{"formula": "bare Mo(110)", "case": "full inhibitor layer of pyrrole (bound by pyrrole → C4H4N* + ½ H2), 1.54 nm² cell, 4.6 molecules per nm²", "xc": "r²SCAN+rVV10", "remark": "the full layer is unfavourable at 200 °C and 100 Pa", "mean length of the C-Mo bonds to the surface [Å]": 2.42, "mean length of the N-Mo bonds to the surface [Å]": 2.28, "mean Bader charge of a molecule's largest adsorbed fragment [e]": -0.93, "change in the cell's dipole moment from the uninhibited surface (positive if its positive end points outward) [e Å]": 1.03}